Computed values

[r2SCAN+rVV10] amorphous B70Al30 oxynitride with 32% N (remark: a learned potential made the glass): density = 2.327 g/cm³, Young's modulus = 89.6 GPa, mean coordination of the cations = 3.39, mean bond length = 1.571 Å, formation energy = -2.13 eV/atom
[a learned potential] melt-quenched amorphous SiO2–Al2O3–La2O3 (58.2 mol% SiO2, 23.4 mol% Al2O3, 18.4 mol% La2O3): density = 3.627 g/cm³, number density = 70.51 atoms/nm³, mean coordination of the cations = 4.891
[r2SCAN+rVV10] melt-quenched amorphous As36Te39Se25 (at.%) (remark: a learned potential made the glass): density = 5.111 g/cm³, Young's modulus = 18.5 GPa, mean coordination = 2.40, mean bond length = 2.580 Å, formation energy = 0.0582 eV/atom
[DFT (r2SCAN)] melt-quenched amorphous LaO1.04N0.31 (remark: a learned potential made the glass): static dielectric constant = 28.4
[DFT (r2SCAN)] melt-quenched amorphous HfO2–Al2O3–Ta2O5 (85.7 mol% HfO2, 7.4 mol% Al2O3, 6.9 mol% Ta2O5) (remark: a learned potential made the glass): static dielectric constant = 18.2
[r2SCAN+rVV10] melt-quenched amorphous HfO2–Y2O3–SiO2 (73.1 mol% HfO2, 19.8 mol% Y2O3, 7.2 mol% SiO2) (remark: a learned potential made the glass): density = 7.701 g/cm³, Young's modulus = 128 GPa, mean coordination of the cations = 6.31, mean bond length = 2.160 Å, formation energy = -3.74 eV/atom
[r2SCAN with HSE06's shift] melt-quenched amorphous Ge25As45Se30 (at.%) (remark: a learned potential made the glass): refractive index at 1550 nm = 3.588
[r2SCAN with HSE06's shift] melt-quenched amorphous HfO2–Ta2O5–Al2O3 (51.9 mol% HfO2, 25.9 mol% Ta2O5, 22.2 mol% Al2O3) (remark: a learned potential made the glass): theoretical Tauc gap = 4.95 eV, refractive index at 633 nm = 2.016
[r2SCAN with HSE06's shift] melt-quenched amorphous ZrO2–HfO2–MgO (81 mol% ZrO2, 12 mol% HfO2, 7 mol% MgO) (remark: a learned potential made the glass): theoretical Tauc gap = 5.11 eV, refractive index at 633 nm = 2.156
[r2SCAN+rVV10] amorphous C57H23Si13N7 at 1.848 g/cm³ (remark: a learned potential made the glass): Young's modulus = 108 GPa, mean coordination = 3.25, mean bond length = 1.602 Å, formation energy = 0.148 eV/atom, pressure = 0.51 GPa
[r2SCAN+rVV10] amorphous Hf70Sr30 oxide (remark: a learned potential made the glass): density = 7.740 g/cm³, Young's modulus = 106 GPa, mean coordination of the cations = 6.36, mean bond length = 2.258 Å, formation energy = -3.63 eV/atom
[r2SCAN+rVV10] melt-quenched amorphous Ta2O5–BaO–TiO2–GeO2 (35.1 mol% Ta2O5, 25.7 mol% BaO, 23 mol% TiO2, 16.2 mol% GeO2) (remark: a learned potential made the glass): density = 6.336 g/cm³, Young's modulus = 74.3 GPa, mean coordination of the cations = 5.92, mean bond length = 2.180 Å, formation energy = -3.01 eV/atom
[DFT (r2SCAN)] melt-quenched amorphous Ta2O5–ZrO2–HfO2 (24.2 mol% Ta2O5, 47.2 mol% ZrO2, 28.6 mol% HfO2) (remark: a learned potential made the glass): static dielectric constant = 21.2
[r2SCAN+rVV10] melt-quenched amorphous Ge18Te44Se38 (at.%) (remark: a learned potential made the glass): density = 4.942 g/cm³, Young's modulus = 17.3 GPa, mean coordination = 2.43, mean bond length = 2.552 Å, formation energy = -0.0370 eV/atom
[r2SCAN+rVV10] melt-quenched amorphous Bi2O3–Ta2O5–Nb2O5–TeO2 (18.4 mol% Bi2O3, 14.7 mol% Ta2O5, 14 mol% Nb2O5, 52.9 mol% TeO2) (remark: a learned potential made the glass): density = 6.430 g/cm³, Young's modulus = 56.0 GPa, mean coordination of the cations = 5.11, mean bond length = 2.063 Å, formation energy = -1.99 eV/atom
[DFT (r2SCAN)] melt-quenched amorphous In2O3–HfO2–SnO2 (58.7 mol% In2O3, 33.3 mol% HfO2, 7.9 mol% SnO2) (remark: a learned potential made the glass): static dielectric constant = 16.6
[r2SCAN with HSE06's shift] melt-quenched amorphous Al2O3–B2O3 (63 mol% Al2O3, 37 mol% B2O3) (remark: a learned potential made the glass): theoretical Tauc gap = 6.31 eV, refractive index at 633 nm = 1.616
[DFT (r2SCAN)] amorphous Ge24Sb18Te58 (remark: a learned potential made the glass): static dielectric constant = 36.4
[r2SCAN with HSE06's shift] melt-quenched amorphous Si0.84B0.16O0.61N0.87 (remark: a learned potential made the glass): theoretical Tauc gap = 5.12 eV, refractive index at 633 nm = 1.804
[r2SCAN with HSE06's shift] amorphous Sb33Ge32S35 (remark: a learned potential made the glass; this method failed a lab check: Tauc gap, between like materials): theoretical Tauc gap = 0.531 eV
[DFT (r2SCAN)] melt-quenched amorphous SiO2–Na2O–P2O5–BaO (74.6 mol% SiO2, 13.6 mol% Na2O, 4.7 mol% P2O5, 7.1 mol% BaO) (remark: a learned potential made the glass): static dielectric constant = 5.52
[r2SCAN+rVV10] melt-quenched amorphous TiO2–Bi2O3 (75 mol% TiO2, 25 mol% Bi2O3) (remark: a learned potential made the glass): density = 6.184 g/cm³, Young's modulus = 84.4 GPa, mean coordination of the cations = 5.68, mean bond length = 2.107 Å, formation energy = -2.62 eV/atom
[r2SCAN+rVV10] melt-quenched amorphous Hf0.59Al0.41O1.33N0.31 (remark: a learned potential made the glass): density = 7.548 g/cm³, Young's modulus = 157 GPa, mean coordination of the cations = 5.49, mean bond length = 2.025 Å, formation energy = -3.11 eV/atom
[r2SCAN+rVV10] melt-quenched amorphous SiO2–ZrO2–CaO–B2O3 (54.9 mol% SiO2, 24.9 mol% ZrO2, 16.6 mol% CaO, 3.6 mol% B2O3) (remark: a learned potential made the glass): density = 3.166 g/cm³, Young's modulus = 73.7 GPa, mean coordination of the cations = 4.71, mean bond length = 1.914 Å, formation energy = -3.16 eV/atom
[DFT (r2SCAN)] melt-quenched amorphous SiO2–P2O5 (85.7 mol% SiO2, 14.3 mol% P2O5) (remark: a learned potential made the glass): static dielectric constant = 3.99
[r2SCAN with HSE06's shift] melt-quenched amorphous ZnO–In2O3–SnO2–Ga2O3 (76.7 mol% ZnO, 7.2 mol% In2O3, 12.2 mol% SnO2, 3.9 mol% Ga2O3) (remark: a learned potential made the glass): refractive index at 633 nm = 2.087
[r2SCAN+rVV10] melt-quenched amorphous Sb17Te62Se21 (at.%) (remark: a learned potential made the glass): density = 5.582 g/cm³, Young's modulus = 19.1 GPa, mean coordination = 2.40, mean bond length = 2.775 Å, formation energy = 0.0184 eV/atom
[DFT (r2SCAN)] melt-quenched amorphous Ni52B40P8 (at.%) (remark: a learned potential made the glass): density = 6.817 g/cm³, mean coordination = 10.3, mean bond length = 2.256 Å, formation energy = -0.133 eV/atom
[r2SCAN with HSE06's shift] amorphous Si43Se57 (remark: a learned potential made the glass; this method failed a lab check: Tauc gap, between like materials): theoretical Tauc gap = 2.26 eV
[r2SCAN with HSE06's shift] melt-quenched amorphous ZrO2–Ta2O5 (74.2 mol% ZrO2, 25.8 mol% Ta2O5) (remark: a learned potential made the glass): theoretical Tauc gap = 4.84 eV, refractive index at 633 nm = 2.170
[r2SCAN+rVV10] melt-quenched amorphous Si0.58B0.42O1.39N0.27 (remark: a learned potential made the glass): density = 2.239 g/cm³, Young's modulus = 68.4 GPa, mean coordination of the cations = 3.56, mean bond length = 1.555 Å, formation energy = -2.44 eV/atom
[r2SCAN+D3] melt-quenched amorphous Ge23.5Sb24Se52.5 (at.%) (remark: a learned potential made the glass): formation energy = -0.141 eV/atom